Within r2SCAN, GaN(000-1) covered by RhGe is found to have an interfacial energy per unit area (γ_int) of 1.54 J/m2.
AlGaSb2(001) covered by PtGe was studied in r2SCAN, where its interfacial energy per unit area (γ_int) equals 0.03 J/m2.
Tb on 6H-SiC(0001) was studied in r2SCAN, where its interfacial energy per unit area (γ_int) equals 0.93 J/m2.
Within r2SCAN, NbIr on AlGaAs2(001) is found to have an interfacial energy per unit area (γ_int) of 1.04 J/m2.
Ta2C on Ga2AsP(001) was studied in r2SCAN, where its interfacial energy per unit area (γ_int) equals 1.17 J/m2.
Within r2SCAN, AlSb(001) covered by Ag is found to have an interfacial energy per unit area (γ_int) of 0.70 J/m2.
BP(001) covered by YSb was studied in r2SCAN, where its interfacial energy per unit area (γ_int) equals 0.95 J/m2.
CdS(10-10) covered by Ta was studied in r2SCAN, where its interfacial energy per unit area (γ_int) equals -0.25 J/m2.
Within r2SCAN, O-terminated diamond(001) covered by VB is found to have an interfacial energy per unit area (γ_int) of -2.43 J/m2.
Er3Si5 on Ga2AsP(001) was studied in r2SCAN, where its interfacial energy per unit area (γ_int) equals 0.04 J/m2.
ZnO(000-1) covered by Pd3Pb was studied in r2SCAN, where its interfacial energy per unit area (γ_int) equals 1.09 J/m2.
Zr5Ge3 on AlGaN2(000-1) was studied in r2SCAN, where its interfacial energy per unit area (γ_int) equals 1.38 J/m2.
Within r2SCAN, Si(001) covered by NiSi, with La segregated at the interface is found to have an interfacial energy per unit area (γ_int) of 0.94 J/m2.
3C-SiC(110) covered by YSb was studied in r2SCAN, where its interfacial energy per unit area (γ_int) equals 2.51 J/m2.
Within r2SCAN, Si(111) covered by Gd5Si3, with Al segregated at the interface is found to have an interfacial energy per unit area (γ_int) of -0.11 J/m2.
CdSe(0001) covered by ScRh was studied in r2SCAN, where its interfacial energy per unit area (γ_int) equals -0.24 J/m2.
Pd3B on Si(110) was studied in r2SCAN, where its interfacial energy per unit area (γ_int) equals -0.62 J/m2.
AuGa on InP(001) was studied in r2SCAN, where its interfacial energy per unit area (γ_int) equals 0.66 J/m2.
In on BAs(110) was studied in r2SCAN, where its interfacial energy per unit area (γ_int) equals 0.84 J/m2.
β-Ga2O3(-201) covered by WSi2 was studied in r2SCAN, where its interfacial energy per unit area (γ_int) equals 0.51 J/m2.
Within r2SCAN, V3B2 on H-terminated diamond(001) is found to have an interfacial energy per unit area (γ_int) of 3.94 J/m2.
Ge(110) covered by NbPd3 was studied in r2SCAN, where its interfacial energy per unit area (γ_int) equals 0.30 J/m2.
Within r2SCAN, C49-TiSi2 on Si(001), with segregated H is found to have an interfacial energy per unit area (γ_int) of 1.65 J/m2.
ZnO(000-1) covered by Hf2Ga was studied in r2SCAN, where its interfacial energy per unit area (γ_int) equals -6.09 J/m2.